DFT results

Within HSE06 on r2SCAN geometries, a Zn atom (neighbours O at 1.94, 1.99, 2.02 and 2.02 Å; nearest metal Zn at 2.89 Å; 4.64 Å from the defect) at an O vacancy (charge +1; the missing O was bonded to 2 Ga and 1 Zn; nearest metals Ga at 1.5 Å, Zn at 2.3 Å, Ga at 2.4 Å, Ga at 3.0 Å and Ga at 3.1 Å) in amorphous gallium-zinc oxide (2:1 Ga:Zn) (remark: a learned potential made the glass; this form is never the stable one in HSE06) is found to have a site-projected s spin magnetisation (PAW sphere) of 0.003 electrons, a p component of the local spin magnetization in the PAW sphere of 0.002 electrons and a d contribution to the atomic spin moment inside the PAW sphere of 0.001 electrons.

Within TASK on r2SCAN+rVV10 geometries, a P4mm BaTiO₃(001) ferroelectric capacitor with RuO₂-terminated SrRuO₃(001) top and bottom electrodes in short circuit (17 cation planes thick, ending in BaO, cubic perovskite SrRuO3 strained to fit the film, abrupt single-domain model, with La in place of all the outermost cations at its top interface, polarized away from the top interface) (remark: the same calculation in HSE06 missed its lab check; sensitive to spin; a band edge is near the Fermi level in r2SCAN+rVV10, so carriers may spill into the film) is found to have an electron SBH at the interface on the tail side of the polarization vector of 0.52 eV, a Schottky barrier for electrons ΦBn (P toward the contact) of 0.26 eV, a p-type SBH (polarization away from the interface) of 2.10 eV and a hole Schottky barrier height with polarization pointing toward the interface of 2.36 eV.

The reaction SiF4(g) → SiF3* + F* (dissociative adsorption) at two neighbouring rebonded atoms at a step's foot (bare Si and bare Si) on otherwise hydrogen-covered silicon (001)-(2×1) surface with SB steps in the rebonded configuration (4.73 nm² cell) was studied in rev-vdW-DF2//r2SCAN+rVV10 (remark: r2SCAN+rVV10 missed its lab check on barriers), where its transition-state energy relative to the adsorbed state equals 0.04 eV, its apparent barrier referenced to separated reactants equals -0.05 eV, its ΔE‡_rev equals 2.11 eV and its overall barrier height, largest energy difference between any state and a later, higher one equals 0.04 eV.

An O atom (bonded to 2 In and 1 Ga; to 3 In and 1 Ga without the defect; 3.71 Å from the defect) at interstitial H (charge -1; as a hydroxyl; nearest metals In at 2.5 Å, In at 2.7 Å, In at 2.7 Å, In at 2.7 Å and In at 2.8 Å) in amorphous indium-gallium oxide (3:1 In:Ga) was studied in r2SCAN meta-GGA (remark: not checked against measurements; a learned potential made the glass; it may ionize in a larger cell; metals trap two of the electrons, and in HSE06 such forms are almost never as stable as charge +1; without the cell's charged background, about 0.2 eV higher per unit of positive charge; with the core hole its sign may differ), where its initial-state oxygen 1s core-electron binding energy minus its mean value in the film without defects equals -0.16 eV and its O 1s BE shift (initial state only, same atom, defective minus pristine) equals 0.00 eV.

The negative Frank partial dislocation in boron arsenide (space group F4̄3m) (Burgers vector 1/3⟨111⟩, line along ⟨110⟩, fault plane (111), core structure: 5/7 ring, with every atom fourfold, dipole array with cores 14 Å apart) was studied in r2SCAN meta-GGA (remark: not checked against measurements), where its lower bound of the signed atomic volume change (Voronoi, vs. bulk) at the arsenic core equals -11.3 % and its max[(V_Voronoi − V_bulk)/V_bulk] over atoms at the As core equals 17.3 %.

Within r2SCAN+rVV10, one N2 molecule in a-SiCN:H with 21 at.% H (modeled as Si₄₆N₃₂C₂₆H₂₈) (at one cell's lowest site, centred 2.36 Å from the nearest atom of the undisturbed glass, closest contact N to H 2.20 Å) (remark: not checked against measurements; the glass is a bond-switching model; for the intact gas, which may also react with the glass) is found to have an E_sol (vs. free gas, < 0 if bound) of -0.26 eV and a zero-point energy correction to the solution energy of 0.03 eV.

A Si dangling bond (backed by two Si and one Ge, a model of the Pb1 centre) near the interface of SiO₂ layer on Si₀.₇₅Ge₀.₂₅(001) strained to match silicon in-plane (1.0 Å into the Si0.75Ge0.25 from interface 1, total charge 0, reaction: Si• + HF → Si-F + H) was studied in HISS (remark: one path at one site in one model; a route with other bond changes is lower; an end point may not be fully relaxed; more than one step, with one saddle converged; not checked against measurements), where its TS energy referenced to the separated reactants, neutral dangling bond and gas-phase HF equals 1.98 eV.

Within r2SCAN meta-GGA, a Ga atom (bonded to 4 O; 3.92 Å from the defect) at interstitial H (charge -1; as a hydroxyl; nearest metals In at 2.5 Å, In at 2.6 Å, In at 2.6 Å, Ga at 2.9 Å and In at 3.0 Å) in amorphous InGaZnO_x (In/Ga/Zn molar ratio 1/2/1) (remark: not checked against measurements; a learned potential made the glass; it may ionize in a larger cell; metals trap two of the electrons, and in HSE06 such forms are almost never as stable as charge +1; includes a lasting rearrangement of the glass; without the cell's charged background, about 0.2 eV higher per unit of positive charge; with the core hole its sign may differ) is found to have an initial-state gallium 1s core-electron binding energy minus its mean value in the film without defects of -0.17 eV and a Ga 1s BE shift (initial state only, same atom, defective minus pristine) of 0.01 eV.